Compound	Symmetry	System	Method	Shift of the outer Cu atoms toward the vacuum, relative to the slab midplane [angstrom]
Cu2GaF6 (001) surface	Pnnm, #58	Cu termination above 2 F	r²SCAN	-0.26